Calculated properties

An O atom (of a hydroxyl; neighbours Zn at 1.94 Å (which has 4 O), Ga at 2.13 Å (5 O), In at 2.39 Å (6 O); H at 0.991 Å; 0.99 Å from the defect) at interstitial H (charge -1; as a hydroxyl; nearest metals Zn at 2.1 Å, Ga at 2.3 Å, Ga at 2.5 Å, In at 2.9 Å and In at 3.2 Å) in a-InGaZnO₄ obtained at a quenching rate of 270 K ps⁻¹ was studied in DFT (r2SCAN) (remark: not checked against measurements; a learned potential made the glass; metals trap two of the electrons, and in HSE06 such forms are almost never as stable as charge +1; includes a lasting rearrangement of the glass; without the cell's charged background, about 0.2 eV higher per unit of positive charge; with the core hole its sign may differ), where its initial-state O 1s core-level binding energy shift relative to the O average in the defect-free film equals 0.64 eV and its initial-state O 1s core-level binding energy shift relative to the same atom in the defect-free structure equals 0.49 eV.
Within optB88-vdW//r²SCAN+rVV10, the reaction O-H* + SiH3(NSi2H6) → O-SiH3* + disilazane on methylated amorphous SiO2 (a model of SiOCH), with 2.8 Si-CH3 and 1.4 OH per nm² (1.45 nm² cell) (remark: r2SCAN+rVV10 missed its lab check on barriers; one patch of a glass that a learned potential made; the slab may have a lower form) is found to have an E_a from the adsorbed state of 0.99 eV and a saddle-point energy relative to the isolated reactants of 0.21 eV.